{"formula": "Na₂AuCl", "sg": "Fm-3m", "xc": "DFT-PBEsol", "calculated smallest direct gap [eV]": 1.461}
{"formula": "Na₂LaSbTe₄", "sg": "P2/m", "xc": "DFT-PBEsol", "remark": "doubtful", "mean electron mass [electron masses]": 0.23}
{"formula": "Ca₂BiSb₂", "sg": "Immm", "case": "under biaxial strain of +1.2% in the (100) plane", "xc": "rMS-RPBEl", "volume [Å³ per atom]": 31.6}
{"formula": "ZnCdGa₄O₈", "sg": "F-43m", "xc": "hybrid DFT (HSE06)", "calculated band gap [eV]": 3.73}